Computed values

F on O's site in amorphous Ga2O3, at an O site originally bonded to Ga at 1.82 Å, Ga at 1.84 Å, Ga at 1.89 Å, Fermi level at the conduction band minimum, against ½F2 and ½O2 / DD-PBE0 (remark: a learned potential made the glass; not checked against measurements; one site in one model; the ion has left its site, so it's more like an interstitial near a neutral vacancy) / defect formation energy E^f[X^q] for q = -1: 0.19 eV
CH₃O adsorbed on the Si-terminated NiSi₂(111) surface / rev-vdW-DF2 (remark: this method missed its lab check) / E_f [CH₄(g)/H₂O(g)/H₂(g) reference]: -0.14 eV
substitutional nitrogen impurity (N_O) in amorphous In-Ga-Zn-O of composition In:Ga:Zn = 1:4:1, O site, d(Ga–O) = 1.88, 1.89, 2.00 Å in the defect-free cell, EF = E_CBM, chemical potentials from ½N₂ and ½O₂ / HSE06 (relaxed in HSE06) (remark: a learned potential made the glass; not checked against measurements, and a related check on crystals missed; one site in one model; may include the glass's own relaxation) / defect formation energy E^f[X^q] for q = 0: 4.98 eV / defect formation energy E^f[X^q] for q = -1: 3.33 eV
Ir(hfac) adsorbed on Ir(111), hfac: hexafluoroacetylacetonate / rev-vdW-DF2 (remark: this method missed its lab check) / E_form (ref. Ir(s), H₂O(g), CH₄(g), HF(g), H₂(g)): 9.93 eV
near-interfacial H_i defect in an a-Al₂O₃/a-InGaZn₄O₇ stack, 6.9 Å from interface 2 in a-InGaZn₄O₇, bonded to 1 O for q = +1 and to 1 In + 1 Zn for q = -1, EF at the VBM of a-InGaZn₄O₇, relative to H₂ molecules / HISS (remark: one site in one model; includes a wider rearrangement of the stack; not checked against measurements) / E^f (q = +1): -3.71 eV
an O vacancy near the interface of amorphous Al2O3 on amorphous InGa3Zn2O8, 0.3 Å into the amorphous InGa3Zn2O8 from interface 1, at a site bonded to 1 Al + 1 Ga + 1 Zn, Fermi level at the VBM of amorphous InGa3Zn2O8, against O2 molecules / HSE (remark: one site in one model; not checked against measurements) / E^f (q = 0): 3.31 eV
substitutional F on the O site in amorphous In-Ga-O (In:Ga = 1:1), O site, d(In–O) = 2.05, 2.06, 2.09 Å in the defect-free cell, EF = E_CBM, chemical potentials from ½F₂ and ½O₂ / DD-PBE0 (remark: a learned potential made the glass; not checked against measurements; one site in one model; the ion has left its site, so it's more like an interstitial near a neutral vacancy) / defect formation energy E^f[X^q] for q = -1: -0.01 eV
AlH(CH₃)₂I on the γ-TiAl(110) surface terminated by Al / optB88-vdW//rev-vdW-DF2 (remark: the same calculation in rev-vdW-DF2 missed its lab check; an adsorbate has partly split; some starts fell apart, so it may be short-lived) / formation energy w.r.t. Al(s) + CH₄(g) + HI(g) + H₂(g): -1.34 eV
HCO on the (111) surface of rhodium precovered with 9.9 CO species per nm², lateral cell area: 1.01 nm² / r2SCAN+rVV10//rev-vdW-DF2 (remark: the same calculation in rev-vdW-DF2 missed its lab check on clean surfaces; the slab's lower magnetic state isn't used) / E_f [CH₄(g)/H₂O(g)/H₂(g) reference]: 1.63 eV
CH₃NCH_ads on copper (111) / optB88-vdW//rev-vdW-DF2 (remark: the same calculation in rev-vdW-DF2 missed its lab check) / E_f [CH₄(g)/NH₃(g)/H₂(g) reference]: 2.84 eV
F on O's site in amorphous In-Zn oxide (In:Zn = 5:1), at an O site originally bonded to In at 2.04 Å, In at 2.11 Å, In at 2.15 Å, Fermi level at the conduction band minimum, against ½F2 and ½O2 / HISS (remark: a learned potential made the glass; not checked against measurements; one site in one model) / defect formation energy E^f[X^q] for q = +1: -1.35 eV
CH₃CH(CH₂)NCHCNC adsorbed on Ni-terminated δ-Ni₂Si(100) (axes b < a < c) / RPBE//rev-vdW-DF2 (remark: the same calculation in rev-vdW-DF2 missed its lab check) / E_f [CH₄(g)/NH₃(g)/H₂(g) reference]: 10.26 eV
PtCl(CO)₂ adsorbate on PtSi(011) with Si termination, indexed with axes b < a < c / r2SCAN+rVV10//rev-vdW-DF2 (remark: the same calculation in rev-vdW-DF2 missed its lab check; a bond is so stretched that an adsorbate may be little more than its pieces; some starts fell apart, so it may be short-lived) / E_form (ref. Pt(s), CH₄(g), H₂O(g), HCl(g), H₂(g)): 3.16 eV
Ru(tmm) adsorbed on Ru(10-15), tmm: trimethylenemethane / optB88-vdW//rev-vdW-DF2 (remark: the same calculation in rev-vdW-DF2 missed its lab check) / formation energy relative to Ru(s), CH₄(g) and H₂(g): 2.38 eV
substitutional F on the O site in amorphous Ga-Zn-O (Ga:Zn = 1:5), mean over sites, Fermi level at the conduction band minimum, against ½F₂ and ½O₂ / HSE06 (relaxed in HSE06) (remark: a learned potential made the glass; not checked against measurements; some of its traps are shallow in r2SCAN, and may ionise in a larger cell) / defect formation energy E^f[X^q] for q = -1: 0.21 eV
substitutional nitrogen impurity (N_O) in amorphous In-Ga-Zn-O of composition In:Ga:Zn = 1:3:2, on a threefold O site with Ga (1.82, 1.83 Å) and Zn (1.99 Å) neighbors in the defect-free host, Fermi energy at the conduction band edge, with respect to ½N₂ and ½O₂ / HSE06 (relaxed in HSE06) (remark: a learned potential made the glass; not checked against measurements, and a related check on crystals missed; one site in one model) / defect formation energy E^f[X^q] for q = +1: 6.01 eV / defect formation energy E^f[X^q] for q = 0: 4.73 eV / defect formation energy E^f[X^q] for q = -1: 3.47 eV